DFT results

## PbSb2O6-type SrSb2O6 (space group P-31m)
DFT (r2SCAN) results
rigidity modulus: 50 GPa
elastic modulus (E): 130 GPa

## ZnBe15O16 (space group P-4m2)
DFT (r2SCAN) results
rigidity modulus: 147 GPa
elastic modulus (E): 360 GPa